Computed values

RhCuAl2 [P4/mmm] / GGA-PBE / volume 13.5 Å3/atom
ordered W₀.₇₅Mo₀.₂₅O₃ [P4], ε_biax = -0.75% in the (001) plane / GGA-PBE / volume 14.1 Å3/atom